crystal; symmetry; system; theory; remark; result; experimental value
cubic Cd₃MgO; #221; -; r2SCAN; -; incompressibility 66 GPa; -
triclinic SiO₂ (silicon dioxide); #1; -; PBEsol; doubtful: it relaxed to a cell whose proportions differ from the given one's by over 8%; conduction-band effective mass 0.59 mₑ; SiO2 (amorphous): electron mass 0.5 m_e (film, tunnelling effective mass, thermally grown thin oxide, Fowler-Nordheim tunnelling)
tetragonal Ti₄TaC₅; #87; -; HSEsol+SOC; -; electronic density of states near the Fermi level (within about 0.2 eV) 0.156 states/eV per atom; -
monoclinic Li₆Pb₄TaNbN₈; #5; -; PET-MAD-S 1.6 (machine-learned potential); -; lowest zone-center optical phonon frequency (negative if imaginary) 36.16 1/cm; -
monoclinic TiSn₃S₄Te₄; #5; biaxial ε∥ = +0.75%, (100) plane; PBEsol; -; "electronic density of states near the Fermi level (within about 0.4 eV) 0.414 states/eV per atom; E_strained − E_unstrained 0.287 meV per atom; mean in-plane stress σ∥ (positive = tensile) 0.241 GPa"; -
orthorhombic Ta₃W₂Ni; #65; -; r2SCAN; -; atomic volume 16 Å3/atom; -
LiInGa4Se8; P-42m; -; HSE06; doubtful: it includes the strain energy of another functional's geometry; formation energy -0.8 eV per atom; -
tetragonal La₂Cu₃AlSn₄; #115; -; PET-OMAD-S (machine-learned potential); without LO-TO splitting; ω_max(Γ) 275 1/cm; -
orthorhombic Hf₃Zr₂TiCu₆; #35; in the unit cell of Hf₃Zr₂TiAg₆; PBEsol; -; electronic density of states near the Fermi level (within about 0.4 eV) 0.639 states/eV per atom; -
cubic CoIrAl; #216; uud spin arrangement; WC; -; net magnetic moment μ 0.2 Bohr magnetons per atom; -
cubic SrNbF₆; #225; -; PBEsol; -; incompressibility 52 GPa; -
trigonal Mo₂VSe₂Te₄; #156; -; r2SCAN; -; theoretical band gap 0.0 eV; -
tetragonal K₂TeO₂F₄; #87; -; PBEsol; -; atomic volume 17 Å3/atom; -
C6H10N4O; P-1; -; r²SCAN+D3(BJ); doubtful; reciprocal of the direction-averaged inverse hole effective mass 4.654 mₑ; -
trigonal SnSc₄Te₇; #164; -; LDA; doubtful: it includes the strain energy of another functional's geometry; formation energy -1.0 eV per atom; -
cubic FeZn₇; #225; -; MACE-MPA-0 (machine-learned potential); without LO-TO splitting; ω_max(Γ) 192 1/cm; -
MnAuNiAl; Pmmm; -; r2SCAN; "not the ground state; doubtful: it relaxed to a cell whose proportions differ from the given one's by over 8%; without LO-TO splitting"; ω_max(Γ) 311 1/cm; -
tetragonal AgCu₃Zn₄; #123; -; LDA; -; atomic volume 12 Å3/atom; -
cubic NbRu₂Zn; #225; -; PET-OMat-S (machine-learned potential); -; atomic volume 15 Å3/atom; -
rhombohedral Co₄P₄Se₃S; #146; -; evGW0@PBEsol; -; theoretical lowest direct band-gap energy E_dir 1.550 eV; -
SmAg2Ge2; I4/mmm; +1% biaxial strain in the (001) plane; PBEsol; -; "electronic density of states near the Fermi level (within about 0.2 eV) 2.369 states/eV per atom; spin polarisation in the vicinity of the Fermi level 88.18 %; maximum atom-resolved spin moment 5.428 Bohr magnetons; E_strained − E_unstrained 1.136 meV per atom; mean in-plane stress σ∥ (positive = tensile) 1.087 GPa"; -
trigonal SiC (silicon carbide); #156; +2% [11̄00] uniaxial strain, lateral dimensions fixed; PBEsol+D3(BJ); -; reciprocal of the direction-averaged inverse hole effective mass 0.561 mₑ; unstrained SiC (4H, P63mc): hole mass 1 m_e (density-of-states)
orthorhombic MnFe₂Si₃; #65; -; r2SCAN; -; incompressibility 169 GPa; -
VSSe; Cm; -; rev-vdW-DF2; -; atomic volume 18 Å3/atom; -
rhombohedral TaTi₃Si₄C₈; #160; -; HSE06; -; electronic density of states near the Fermi level (within about 0.4 eV) 0.125 states/eV per atom; -
triclinic C₆H₆N₂O₂Te; #2; -; HSE06+D3(BJ); -; conduction-band effective mass 2.10 mₑ; -
trigonal VTaSiC₃; #156; -; PBEsol+DMFT; -; "largest long-lived d-shell local moment in the paramagnetic state 0.194 Bohr magnetons; maximum equal-time d-shell moment 1.702 Bohr magnetons; mass enhancement m*/m 1.114"; -
triclinic C₁₆H₈N₂; #2; external pressure of 3 GPa; PET-OMat-S+D3(BJ) (machine-learned potential); -; lowest zone-center optical phonon frequency (negative if imaginary) 87.92 1/cm; -
orthorhombic TaNb; #25; -; HSE06; doubtful: it includes the strain energy of another functional's geometry; formation energy 0.0 eV per atom; -
trigonal Hf₃Pt₂S₇Se₃; #156; -; GLLB-SC; -; conduction-band effective mass 0.65 mₑ; -
monoclinic TaPtGe; #11; -; HSE06; -; formation energy -0.5 eV per atom; -
hexagonal HfPdAs; #189; -; LAK; -; formation energy -0.7 eV per atom; -